| Formula | Space group | Method | Unit cell dimension a [angstrom] | Unit cell dimension c [angstrom] | Mass density [g/cm^3] | Average nearest-neighbor distance ⟨dNN⟩ [angstrom] |
|---|---|---|---|---|---|---|
| LaTaSbO6 | P312 | r2SCAN | 5.452 | 5.081 | 6.825 | 2.069 |